PBEsol run on 2H-WS2, Va_W-H_i associate, 2H phase, experimental lattice parameters, -2 charge state, Cs symmetry finished: hydrogen–sulfur bond distance in the defect center = 1.377 Å